Calculated properties

ordered AlP0.75As0.25 [Cm] by GGA-PBEsol => average distance from Al to its 4 nearest neighbors 2.391 Å
InAl3Ga2P4As2 [Cm] by r²SCAN => average distance from Al to its 4 nearest neighbors 2.410 Å, average distance from In to its 4 nearest neighbors 2.540 Å
ordered Al1.5Ga0.5O3 [Cm] by GGA-PBE => average distance from Al to its 4 nearest neighbors 1.870 Å, average distance from Ga to its 4 nearest neighbors 1.848 Å
GaAl7CaBa [P2] by GGA-PBE => average distance from Al to its 4 nearest neighbors 2.684 Å, average distance from Ga to its 4 nearest neighbors 2.690 Å
GaAlIn6Te8 [Amm2] by r²SCAN => average distance from Al to its 4 nearest neighbors 2.650 Å
AlInO3 [Cm] by GGA-PBEsol => average distance from Al to its 4 nearest neighbors 1.871 Å
Al5InN6 [Pm] by GGA-PBE => average distance from Al to its 4 nearest neighbors 1.923 Å
Ga3AlCaO7 [P1] by GGA-PBE => average distance from Al to its 4 nearest neighbors 1.786 Å
Al2GaP3 [Cmc21] by GGA-PBE => average distance from Al to its 4 nearest neighbors 2.382 Å
Ga2AlIn2As5 [P1] by GGA-PBEsol => average distance from Al to its 4 nearest neighbors 2.464 Å
Ga5AlP3As3 [Cm] by GGA-PBEsol => average distance from Al to its 4 nearest neighbors 2.409 Å, average distance from Ga to its 4 nearest neighbors 2.404 Å
In3AlN4 [Cm] by r²SCAN => average distance from Al to its 4 nearest neighbors 1.925 Å
AlInN2 [Cm] by GGA-PBE => average distance from Al to its 4 nearest neighbors 1.947 Å
GaAl5In6P10As2 [P1] by GGA-PBE => average distance from Al to its 4 nearest neighbors 2.413 Å
AlInB4N6 [Cm] by GGA-PBEsol => average distance from Al to its 4 nearest neighbors 1.880 Å, average distance from B to its 4 nearest neighbors 1.632 Å
GaInAl2Te4 [I222] by GGA-PBEsol => average distance from Al to its 4 nearest neighbors 3.002 Å
GaAlIn2O6 [Cm] by GGA-PBE => average distance from Al to its 4 nearest neighbors 1.816 Å, average distance from Ga to its 4 nearest neighbors 1.868 Å
Ga3AlIn4P4As4 [P1] by GGA-PBEsol => average distance from Al to its 4 nearest neighbors 2.431 Å
In3AlGa2P5As [P1] by GGA-PBE => average distance from Al to its 4 nearest neighbors 2.411 Å
In3AlSc2N6 [P1] by GGA-PBE => average distance from Al to its 4 nearest neighbors 1.940 Å
In4AlGaAs3Sb3 [Cm] by GGA-PBE => average distance from Al to its 4 nearest neighbors 2.597 Å, average distance from Ga to its 4 nearest neighbors 2.635 Å